Simulation summary

single Ag atom adsorbed on Mo(110) precovered with a (2×1) half monolayer of O in threefold hollows, no reaction with the surface; GGA-PBEsol (remark: the same calculation in r2SCAN+rVV10 missed its lab check); binding energy against the free atom (positive if bound): 2.33 eV
WO2Cl2* dissociation into WO2Cl* and Cl* on the Si-terminated (112) surface of tetragonal WSi2 with 12.9 preadsorbed O atoms per nm², simulation cell of 1.24 nm² in the surface plane; RPBE//rev-vdW-DF2 (remark: the surface itself rearranges; may include a further rebuilding of the surface; it binds differently on the clean surface); energy of the transition state less that on the clean surface, both relative to the gas: 2.42 eV
a stack of MoSe2, WSe2 and MoSe2 (bottom to top) in AbA BcB CaC stacking, sites lettered from the bottom, anions in capitals, strained to a common lattice; optB86b-vdW (remark: not checked against measurements; sensitive to the choice of valence shells); interlayer binding energy (per interface): 24.79 meV/Å²
Pd2Al3 (space group P-3m1), freestanding (10-10) thin film (t = 3 nm), atomic layers: 25, termination: Al on both faces; r²SCAN (remark: not checked against measurements); excess energy over the bulk crystal (0 K, surplus atoms referred to Al metal): 0.096 eV/atom; excess energy per nominal surface area (0 K, surplus atoms referred to Al metal): 1.45 J/m²
alpha-Al2O3 (space group R-3c), Ca on Al's site next to Y on Al's site, charge 0, spin 1/2, about C1 symmetry, nucleus: Al with 6 O at 1.84 to 1.98 Å, 1.98 Å from the atom with the most spin; DD-PBE0 on HSE06 geometries (remark: the isotropic part lacks core polarization); isotropic ²⁷Al hyperfine coupling a: -13.2 MHz; axial ²⁷Al hyperfine coupling b (A∥ = a + 2b): 1.84 MHz
am-HfO2 with 6.7 F per nm² of surface, ligand transfer F* + GeCl4 → Cl* + GeFCl3, which hands Cl to a top Hf atom (originally bonded to 5 F and 1 O), lateral cell area of 1.19 nm²; RPBE//r2SCAN+rVV10 (remark: not checked against measurements; one patch of a glass that a learned potential made; the surface is metastable, as it has a lower form); adsorption energy before reaction (negative if bound): 0.36 eV; reaction energy (from the separated reactants to the separated products): 0.40 eV; reaction energy (from the separated reactants to the adsorbed products, before desorption): 0.55 eV; desorption energy of the gaseous product: -0.16 eV
H⁺-releasing reaction of aqueous [Ca(C2H5O7P2)(H2O)6]⁻ to [Ca(C2H4O7P2)(H2O)5]²⁻ + H2O + H⁺, ligand, in any protonation state: 1-hydroxyethane-1,1-diphosphonate; LC-ωPBE-D3(BJ)/SMD//B3LYP-D4 with no outer waters and a literature proton hydration energy (remark: the same calculation in ωB97M-V/SMD missed its lab check; the method's mean absolute error on like measurements is 4.1 log units); pKa at 25 °C: 11.2
La substituting for Mo in free-standing monolayer 2H-MoTe2; HSE (remark: such values missed their lab check); transition level above valence band (+1/0): -0.15 eV; transition level below conduction band (+1/0): 1.72 eV; transition level relative to the vacuum level (+1/0): -5.37 eV; transition level above valence band (0/-1): 0.73 eV; transition level below conduction band (0/-1): 0.84 eV; transition level relative to the vacuum level (0/-1): -4.49 eV
In-Zn-O in the amorphous phase (In:Zn at. ratio 1:5), O atom (bonded to 2 In and 2 Zn; 2.97 Å from the defect) at an O vacancy holding two H (charge 0; as two H on metals; the missing O was bonded to 4 Zn; nearest metals Zn at 1.7 Å, Zn at 2.0 Å, Zn at 2.1 Å, Zn at 2.6 Å and In at 3.1 Å); HSE06 on r2SCAN geometries (remark: such values missed their lab check; a learned potential made the glass); quadrupole coupling C_Q of ¹⁷O: 2.74 MHz
atomic Al adsorbed on Al/Rh-terminated RhAl(110) precovered with 4.0 Cl per nm², simulation cell of 1.01 nm² in the surface plane; RPBE//rev-vdW-DF2 (remark: the same calculation in rev-vdW-DF2 missed its lab check on clean surfaces; the layer rearranges into a higher form than its reference, and a lower one may exist; an adsorbed state may be short-lived); formation energy (against Al(s)): -0.03 eV; change in adsorption energy from the clean surface (positive if weaker): 0.34 eV
TaN (space group P-62m), Ir diffusing by the vacancy mechanism, substitutional on the Ta site, paired with V_Ta; optB86b-vdW on r2SCAN geometries (remark: not checked against measurements; activation energies built on it missed their lab check); migration barrier (along [001]): 3.52 eV; upper bound on the migration barrier (in all three dimensions): 4.77 eV; top of the highest hop in which the guest moves (above the lowest guest-vacancy pair): 1.21 eV
wurtzite ZnO (space group P63mc), N on O's site next to S on O's site, charge +2, spin 1/2, about C1 symmetry, nucleus: Zn with 2 O at 1.85 to 1.86 Å, 1 N at 2.07 Å and 1 S at 2.38 Å, 2.07 Å from the atom with the most spin; PBEsol on HSE06 geometries; quadrupole coupling eQVzz/h of ⁶⁷Zn: 52.5 MHz; net spin on the atom (in its Voronoi cell): 0.058 electrons
single hydrogen atom at an oxygen vacancy site in amorphous In-Hf-Zn oxide, cation ratio In:Hf:Zn = 3:1:2; HSE06 (relaxed in HSE06) (remark: a learned potential made the glass; not checked against measurements; the RPA puts such levels lower in energy; some of its traps are shallow in r2SCAN, and may ionise in a larger cell; at some sites another trap is over 1 eV lower); standard deviation over sites of the transition level (+1/-1): 0.36 eV; standard deviation over sites of the transition level (+1/-1, after any downhill hop at each charge): 0.31 eV
substitutional N on an O site near the amorphous HfO2/amorphous InGaZn4O7 interface, 2.9 Å into the amorphous InGaZn4O7 from interface 2, at a site bonded to 1 Ga + 3 Zn, Fermi level at the VBM of amorphous InGaZn4O7, against N2 molecules and O2 molecules; r²SCAN (remark: one site in one model; includes a wider rearrangement of the stack; not converged with the cell's size; its depth differs with its charge; not checked against measurements); formation energy (charge +5): -0.54 eV; formation energy (charge +4): -0.38 eV; formation energy (charge +3): 0.81 eV; formation energy (charge +2): 2.26 eV; formation energy (charge +1): 3.37 eV
cleavage of the Si–N bond of the silicon nitride cluster model Si(OH)3-NHSiH3 by H3PO4 in aqueous solution, 4 additional explicit water molecules, 1 M etchant, associative mechanism; r2SCAN-D4/SMD//B3LYP-D4 (remark: this method missed its lab check); Gibbs energy of the reactant complex relative to the separated reactants (25 °C): 16.2 kJ/mol; Gibbs energy of the first transition state relative to the separated reactants (Si-O forms, 25 °C): 35.8 kJ/mol; Gibbs energy of the intermediate relative to the separated reactants (adduct, 25 °C): 4.2 kJ/mol; Gibbs energy of the second transition state relative to the separated reactants (Si-N breaks, 25 °C): 14.7 kJ/mol; Gibbs energy of the product complex relative to the separated reactants (25 °C): -40.8 kJ/mol
F_O defect in amorphous InGaZnO4, local environment of the original O: Ga–O 1.86 and 1.90 Å, Zn–O 2.06 Å, In–O 2.29 Å; DD-PBE0 (remark: a learned potential made the glass; not checked against measurements; one site in one model); Fermi level, counted upwards from the conduction band minimum, at which the ion takes two electrons and parts into a neutral O vacancy and a distant ion (charge +1): 0.12 eV
gas-phase dissociative electron attachment e⁻ + LaH(iPr)2 → La(iPr)2⁻ + H; ωB97M-V//ωB97X-D3(BJ) (remark: not checked against measurements); thermochemical threshold energy at 0 K: 2.59 eV
monoclinic ZrO2, Hf_Zr-O_i complex, charge +1, spin 1/2, about C1 symmetry, nucleus: Zr with 8 O at 2.10 to 2.30 Å, 2.19 Å from the atom with the most spin; PBEsol on HSE06 geometries (remark: this charge is never the stable one; the isotropic part is numerically unsure by about 3 MHz; the isotropic part lacks core polarization); isotropic ⁹¹Zr hyperfine coupling a: 6.90 MHz
SiO2 on Si(001), O atom (bonded to 2 Si at 1.61 to 1.64 Å with an angle of 134°; 3.1 Å from the defect's centre; 0.3 Å into the amorphous SiO2 from the interface) at a Si dangling bond (backed by three O) with added OH (charge 0; 2.6 Å into the amorphous SiO2 from the interface) in a stack; HSE06 ΔSCF (remark: atoms' shifts narrowly missed their lab check; one small model of the interface); core-level O 1s binding-energy shift (relative to the same atom without the defect): 0.16 eV
HfZrO4 (space group Pc), Va_O-H_i complex, O position, neighbour shell 1 Hf + 2 Zr averaging 2.11 Å, spin moment 0 μB at q = -1, 1 μB at q = -2, metastable at q = -1; r2SCAN + one-dimensional multiphonon theory with HSE06 coupling (remark: such values missed their lab check badly, and real capture can be far faster); direct multiphonon capture cross-section at 300 K (electron capture at charge -1): 3.6e-18 cm²
Ge atom dissolved interstitially in amorphous Ta50C25N25, relaxed from the largest voids, site-averaged; RPBE on r2SCAN geometries (remark: the same calculation in r2SCAN missed its lab check; a learned potential made the glass; some hops end in hardly any well; the glass settled further at some sites; single hops understate the barrier to diffusion); barrier of the easiest single hop: 2.02 eV; solution energy at the easiest hop's saddle (against bulk Ge): 3.03 eV
Co(CO)3(NO)* dissociation to Co(CO)3* + NO* on Co-precovered CoAl(110) (Al/Co termination, 17.6 Co adatoms nm⁻²), simulation cell of 0.91 nm² in the surface plane; rev-vdW-DF2 (remark: this method missed its lab check on clean surfaces' barriers; no saddle was found on the path; the clean surface's value is doubtful); energy of the proposed path's top less that on the clean surface, both relative to the gas: -0.59 eV
(Be, Ti)-codoped w-AlN with Be on 25% and Ti on 25% of cation sites, no applied stress, one quasirandom Al24Be12Ti12N48 supercell, single-domain homogeneous reversal by way of the h-BN-type structure; r2SCAN+rVV10; volume per cation site (at the transition state): 19.30 Å³; c/a ratio (at the transition state): 1.306; calculated band gap (at the transition state): 0.5 eV
gaseous Co(OMe), name: methoxocobalt; G0W0@ωB97X-D3(BJ)//ωB97X-D3(BJ) (remark: not checked against measurements; a ground state's spin is unsure; spin-contaminated); binding energy of occupied level 1 (counted from the highest, with levels of like energy grouped): 7.4 eV; binding energy of occupied level 2 (counted from the highest, with levels of like energy grouped): 8.9 eV; binding energy of occupied level 3 (counted from the highest, with levels of like energy grouped): 8.9 eV; binding energy of occupied level 4 (counted from the highest, with levels of like energy grouped): 9.1 eV; binding energy of occupied level 5 (counted from the highest, with levels of like energy grouped): 9.8 eV; binding energy of occupied level 6 (counted from the highest, with levels of like energy grouped): 10.1 eV